First-principles data

[PBEsol ΔSCF on HSE06 geometries] Al2O3 film on the GaN(0001) substrate, Al atom (bonded to 4 O at 1.76 to 1.81 Å; 2.3 Å from the defect's centre; 4.7 Å into the amorphous Al2O3 from the interface at the Ga face (0001) of GaN) at interstitial H (charge +1; 2.6 Å into the amorphous Al2O3 from the interface at the Ga face (0001) of GaN) in a stack (remark: atoms' shifts narrowly missed their lab check; one small model of the interface; the glass has partly ordered; the frozen core made Al's shifts 12% off in test molecules): Al 2p binding energy shift relative to the average inside the defect-free amorphous Al2O3 = 0.65 eV, Al 2p binding energy shift due to initial-state effects, relative to the line averaged over the interior of the amorphous Al2O3 before the defect is introduced = 0.58 eV, final-state contribution to the Al 2p core-level shift relative to the mean line inside defect-free amorphous Al2O3 = 0.07 eV
[PBEsol ΔSCF on r²SCAN geometries] HfZrO4 in Pc, Al on Zr's site next to La on Zr's site, polar orthorhombic phase, Hf and Zr in alternate (001) planes, charge -2, atom: Al with 5 O at 1.83 to 2.12 Å, part of the defect (remark: such values missed their lab check, which had only other elements): Al 2p core-level shift with respect to Al_Hf in the -1 charge state = -0.20 eV
[HSE06 ΔSCF on r²SCAN geometries] hexagonal BN, Al–vacancy complex (AlB–VN), at the measured lattice, charge +1, atom: Al with 3 N at 1.77 to 2.14 Å, part of the defect (remark: such values missed their lab check, which had only other elements): Al 2p core-level shift with respect to Al_B in the 0 charge state = 1.92 eV
[r²SCAN ΔSCF on HSE06 geometries] amorphous In3GaZn2O8 with an amorphous Al2O3 overlayer, Al atom (bonded to 5 O at 1.74 to 2.06 Å; 3.5 Å from the defect's centre; 2.1 Å into the amorphous Al2O3 from the interface) at an O vacancy with added S (charge +4; 1.3 Å into the amorphous In3GaZn2O8 from the interface) in a stack (remark: atoms' shifts narrowly missed their lab check; one small model of the interface; includes a wider rearrangement of the stack; atoms move off their sites; the passivant doesn't stay bonded at the defect; the frozen core made Al's shifts 12% off in test molecules): Al 2p BE shift vs. the same atom without the defect = 1.25 eV
[PBEsol ΔSCF on HSE06 geometries] Al2SiO5 film on the GaN(0001) substrate, Al atom (bonded to 4 O at 1.73 to 1.84 Å and 1 F at 2.10 Å; bonded to the added F; 2.8 Å into the amorphous Al2SiO5 from the interface at the Ga face (0001) of GaN) at a Ga dangling bond (backed by three N) with added F (charge 0; 0.2 Å into the GaN from the interface at the Ga face (0001) of GaN) in a stack (remark: atoms' shifts narrowly missed their lab check; one small model of the interface; the frozen core made Al's shifts 12% off in test molecules): Al 2p binding energy shift relative to the average inside the defect-free amorphous Al2SiO5 = -1.05 eV, Al 2p binding energy shift due to initial-state effects, relative to the line averaged over the interior of the amorphous Al2SiO5 before the defect is introduced = -1.09 eV, final-state contribution to the Al 2p core-level shift relative to the mean line inside defect-free amorphous Al2SiO5 = 0.04 eV
[HSE06 ΔSCF] 4H-SiC(0001)/Al2O3 interface structure, Al atom (bonded to 2 O at 1.74 to 1.78 Å and 1 C at 1.90 Å; 2.9 Å from the defect's centre; 0.4 Å into the amorphous Al2O3 from the interface at the C face (000-1) of 4H-SiC) at an O vacancy (charge +2; 1.8 Å into the amorphous Al2O3 from the interface at the C face (000-1) of 4H-SiC) in a stack (remark: atoms' shifts narrowly missed their lab check; one small model of the interface; includes a wider rearrangement of the stack; atoms move off their sites; the frozen core made Al's shifts 12% off in test molecules): Al 2p binding energy shift relative to the average inside the defect-free amorphous Al2O3 = 0.20 eV
[HSE06 ΔSCF] Al2O3 film on the Al0.25Ga0.75N(0001) substrate, Al atom (bonded to 5 O at 1.78 to 1.96 Å; bonded to the added O; 1.7 Å into the amorphous Al2O3 from the interface at the Ga face (0001) of Al0.25Ga0.75N) at a Ga dangling bond (backed by three N) with added OH (charge 0; 0.3 Å into the amorphous Al2O3 from the interface at the Ga face (0001) of Al0.25Ga0.75N) in a stack (remark: atoms' shifts narrowly missed their lab check; one small model of the interface; the glass has partly ordered; the frozen core made Al's shifts 12% off in test molecules; includes this model's interface dipole): shift in the aluminum 2p core-electron binding energy from its mean inside the pristine Al0.25Ga0.75N = 1.12 eV
[r²SCAN ΔSCF on HSE06 geometries] amorphous InGa3Zn2O8 with an amorphous Al2O3 overlayer, Al atom (bonded to 5 O at 1.78 to 2.02 Å; 4.0 Å from the defect's centre; 0.1 Å into the amorphous InGa3Zn2O8 from the interface) at an O vacancy with added S (charge +6; 0.3 Å into the amorphous InGa3Zn2O8 from the interface) in a stack (remark: atoms' shifts narrowly missed their lab check; one small model of the interface; includes a wider rearrangement of the stack; an unsure alignment; atoms move off their sites; the passivant doesn't stay bonded at the defect; the frozen core made Al's shifts 12% off in test molecules; includes this model's interface dipole): Al 2p binding energy shift relative to the average inside the defect-free amorphous Al2O3 = 0.59 eV
[r²SCAN ΔSCF] monoclinic HfO2 in P21/c, Al–Cu complex (Al_{Hf}–Cu_{i}), charge +2, atom: Al with 6 O at 1.84 to 2.19 Å and 1 Cu at 2.52 Å, part of the defect (remark: such values missed their lab check, which had only other elements): Al 2p core-level shift with respect to Al_Hf in the -1 charge state = 0.62 eV, initial-state component of the Al 2p XPS chemical shift, referenced to aluminum substituting for hafnium in the -1 charge state = 0.65 eV, final-state relaxation contribution to the Al 2p BE shift (reference: Al on the Hf sublattice at charge -1) = -0.03 eV
[r²SCAN ΔSCF] sapphire (Al2O3), Ca–Cl complex (CaAl–ClO), charge 0, atom: Al with 5 O at 1.78 to 2.01 Å and 1 Cl at 2.13 Å, 2.1 Å from the defect (remark: such values missed their lab check, which had only other elements): ΔEB(Al 2p) relative to the perfect crystal = 0.06 eV, Al 2p initial-state CLS vs. defect-free bulk = 0.17 eV, final-state term of the Al 2p CLS (referenced to the defect-free bulk) = -0.11 eV
[HSE06 ΔSCF on r²SCAN geometries] rutile TiO2 in P42/mnm, Al on Ti's site next to a vacancy of O, charge +1, atom: Al with 5 O at 1.77 to 1.88 Å, part of the defect (remark: such values missed their lab check, which had only other elements): Al 2p core-level shift with respect to Al_Ti in the -1 charge state = -0.09 eV
[r²SCAN ΔSCF] TiN(001)/a-Al2O3/TiN(001) stack with 5.2 extra O atoms per nm², Al atom (bonded to 3 O at 1.75 to 1.86 Å and 1 N at 1.83 Å; bonded to the added N; 2.9 Å into the amorphous Al2O3 from the electrode's outer plane) at N on O's site (1.9 Å into the amorphous Al2O3 from the electrode's outer plane) in a stack (remark: atoms' shifts narrowly missed their lab check; one small model of the interface; the stack has a lower, rebuilt form; the frozen core made Al's shifts 12% off in test molecules): Al 2p BE shift vs. the same atom without the defect = -0.66 eV
[HSE06 ΔSCF] amorphous HfO2 on amorphous Al2O3, Al atom (bonded to 5 O at 1.81 to 2.00 Å; 2.7 Å from the defect's centre; 0.2 Å into the amorphous Al2O3 from the interface) at an O vacancy (charge +2; 0.5 Å into the amorphous HfO2 from the interface) in a stack (remark: atoms' shifts narrowly missed their lab check; one small model of the interface; includes a wider rearrangement of the stack; atoms move off their sites; the frozen core made Al's shifts 12% off in test molecules): Al 2p binding energy shift relative to the average inside the defect-free amorphous Al2O3 = 0.78 eV
[PBEsol ΔSCF on r²SCAN geometries] wurtzite AlN in P63mc, O on N's site next to Zr on Al's site, charge -2, atom: Al with 1 O at 1.86 Å and 3 N at 1.93 to 1.97 Å, 1.9 Å from the defect (remark: such values missed their lab check, which had only other elements): ΔEB(Al 2p) relative to the perfect crystal = -1.26 eV
[r²SCAN ΔSCF] diamond-cubic Ge in Fd-3m, Al on Ge's site next to S on Ge's site, at the measured lattice, charge +1, atom: Al with 1 S at 2.44 Å and 3 Ge at 2.45 to 2.46 Å, part of the defect (remark: such values missed their lab check, which had only other elements; one k-point can split like atoms by about 0.3 eV): Al 2p core-level shift with respect to Al_Ge in the -1 charge state = 1.27 eV, initial-state component of the Al 2p XPS chemical shift, referenced to aluminum substituting for germanium in the -1 charge state = 1.19 eV, final-state relaxation contribution to the Al 2p BE shift (reference: Al on the Ge sublattice at charge -1) = 0.08 eV
[r²SCAN ΔSCF on HSE06 geometries] pseudomorphic Al0.25Ga0.75N layer on a GaN(0001) substrate, Al atom (bonded to 3 N at 1.81 Å; 2.4 Å from the defect's centre; 6.0 Å into the Al0.25Ga0.75N from the interface at the N face (000-1) of GaN) at an N vacancy (charge +3; 6.1 Å into the Al0.25Ga0.75N from the interface at the Ga face (0001) of GaN) in a stack (remark: atoms' shifts narrowly missed their lab check; one small model of the interface; the alloy is an ordered stand-in; a final state kept from drawing electrons into an empty level; the frozen core made Al's shifts 12% off in test molecules): shift in the aluminum 2p core-electron binding energy from its mean inside the pristine Al0.25Ga0.75N = 1.67 eV
[r²SCAN ΔSCF on HSE06 geometries] o-Hf0.5Zr0.5O2(100)/a-Al2O3 heterostructure, Al atom (bonded to 5 O at 1.79 to 1.86 Å; 2.4 Å from the defect's centre; 0.8 Å into the amorphous Al2O3 from the interface) at an O vacancy (charge +2; at the interface) in a stack (remark: atoms' shifts narrowly missed their lab check; one small model of the interface; the alloy is an ordered stand-in; the frozen core made Al's shifts 12% off in test molecules): Al 2p binding energy shift relative to the average inside the defect-free amorphous Al2O3 = 0.03 eV
[PBEsol ΔSCF on r²SCAN geometries] zinc-blende AlAs, vacancy–H complex (V_{As}–H_{i}), charge 0, atom: Al with 1 H at 1.84 Å and 3 As at 2.43 to 2.53 Å, 1.8 Å from the defect (remark: such values missed their lab check, which had only other elements; one k-point can split like atoms by about 0.3 eV): ΔEB(Al 2p) relative to the perfect crystal = 0.45 eV
[PBEsol ΔSCF on HSE06 geometries] amorphous Al2O3 film on a β-Ga2O3(-201) substrate, Al atom (bonded to 4 O at 1.80 to 1.87 Å; 1.9 Å from the defect's centre; 2.6 Å into the amorphous Al2O3 from the interface) at an O vacancy (charge 0; 1.0 Å into the amorphous Al2O3 from the interface) in a stack (remark: atoms' shifts narrowly missed their lab check; one small model of the interface; the glass has partly ordered; the frozen core made Al's shifts 12% off in test molecules): Al 2p BE shift vs. the same atom without the defect = -0.10 eV, Al 2p ΔBE, initial-state part (with defect minus without, same atom) = 0.34 eV, ΔEB^final(Al 2p), screening term only, vs. the same atom without the defect = -0.44 eV
[PBEsol ΔSCF on HSE06 geometries] amorphous Al2O3 on amorphous SiO2, Al atom (bonded to 4 O at 1.71 to 1.83 Å; 3.0 Å from the defect's centre; 5.4 Å into the amorphous Al2O3 from the interface) at an O vacancy (charge 0; 5.2 Å into the amorphous Al2O3 from the interface) in a stack (remark: atoms' shifts narrowly missed their lab check; one small model of the interface; the frozen core made Al's shifts 12% off in test molecules): Al 2p binding energy shift relative to the average inside the defect-free amorphous Al2O3 = 0.29 eV, Al 2p binding energy shift due to initial-state effects, relative to the line averaged over the interior of the amorphous Al2O3 before the defect is introduced = 0.40 eV, final-state contribution to the Al 2p core-level shift relative to the mean line inside defect-free amorphous Al2O3 = -0.11 eV
[r²SCAN ΔSCF] monoclinic HfO2(001) slab confined between the (001) faces of two Ti3AlC electrodes, Al atom (bonded to 1 O at 1.90 Å and 5 Ti at 2.76 to 3.14 Å; 2.7 Å from the defect's centre; in the electrode's outer plane) at a Ti vacancy (in the electrode's outer plane) in a stack (remark: atoms' shifts narrowly missed their lab check; one small model of the interface; atoms move off their sites; the stack's own moments are left out; the frozen core made Al's shifts 12% off in test molecules): Al 2p BE shift vs. the same atom without the defect = 0.75 eV